Within r²SCAN+rVV10, Te-site Sb in cubic ordered Mg0.75Cd0.25Te (P-43m, No. 215) (ordered alloy) is found to have a Bader charge on Sb for defect charge state q = +3 of -0.29 e, a Bader charge on Sb for defect charge state q = +2 of -0.67 e, a Bader charge on Sb for defect charge state q = 0 of -1.28 e and a Bader charge on Sb for defect charge state q = -1 of -1.69 e.